Formula, Space group, Method, Remark, Result
Al₂SiGeTe₆, No. 8, r2SCAN+rVV10, -, hole mass (harmonic mean over directions) 0.360 m_e; highest zone-centre vibration of the computed cell 408.3 cm⁻¹; energy of mixing from AlSiTe3 and AlGeTe3 in the C2/m structure 0.792 meV/atom
Ba₄Zn₂SbAsBi₂, No. 8, r2SCAN+D3(BJ)-ATM, doubtful: the gap is so narrow that the bands may be inverted, hole mass (harmonic mean over directions) 0.169 m_e
SrCa₂P₂, No. 164, MS2, -, hole mass (harmonic mean over directions) 0.746 m_e
Li₅HBr₃F, No. 8, PBEsol, doubtful, hole mass (harmonic mean over directions) 0.815 m_e
cesium niobate, No. 160, HSE12, doubtful, hole mass (harmonic mean over directions) 3.067 m_e
Na2CaCl4, Cmmm, BEEF-vdW, -, hole mass (harmonic mean over directions) 2.151 m_e; shear modulus (Hill average) 10.81 GPa; Young's modulus (Hill average) 26.90 GPa; Poisson's ratio (Hill average) 0.244; longitudinal speed of sound in a polycrystal 3.987 km/s
La₂AlSbTe₆, No. 8, r2SCAN+D3(BJ)-ATM, doubtful, hole mass (harmonic mean over directions) 0.534 m_e
InAsO₃, No. 160, TASK, -, hole mass (harmonic mean over directions) 2.339 m_e
LaYO₄, No. 1, r2SCAN, -, hole mass (harmonic mean over directions) 1.456 m_e; highest zone-centre vibration of the computed cell 843.9 cm⁻¹; energy of mixing from LaO2 and YO2 in the Amm2 structure 13.76 meV/atom
Cs₄Na₂Li₂TeSe₃, No. 42, PBEsol, -, hole mass (harmonic mean over directions) 0.915 m_e; shear modulus (Hill average) 9.48 GPa; Young's modulus (Hill average) 24.40 GPa; highest zone-centre vibration of the computed cell 283.7 cm⁻¹; energy of mixing from Cs2NaLiTe2 and Cs2NaLiSe2 in the P-4m2 structure 8.640 meV/atom; Poisson's ratio (Hill average) 0.287
KAuS₂, No. 127, PBEsol, -, hole mass (harmonic mean over directions) 2.149 m_e; shear modulus (Hill average) 12.98 GPa; Young's modulus (Hill average) 33.60 GPa; elastic constant C11 37.20 GPa; elastic constant C12 14.64 GPa; elastic constant C13 12.81 GPa
lithium tetrafluoroaurate, No. 140, r2SCAN+D3(BJ), -, hole mass (harmonic mean over directions) 1.952 m_e
TiAs₂S₆, No. 146, rVV10, -, hole mass (harmonic mean over directions) 1.498 m_e; shear modulus (Hill average) 12.02 GPa; Young's modulus (Hill average) 29.99 GPa; elastic constant C11 54.29 GPa; elastic constant C12 19.49 GPa; elastic constant C13 2.63 GPa
Mg₂Ge₂PBiAs₂, No. 5, LMBJ, -, hole mass (harmonic mean over directions) 0.220 m_e
Na₃Li₂InO₄, No. 5, PBEsol, doubtful, hole mass (harmonic mean over directions) 1.657 m_e
Na₂YScS₄, No. 10, r2SCAN+D3(BJ), -, hole mass (harmonic mean over directions) 0.558 m_e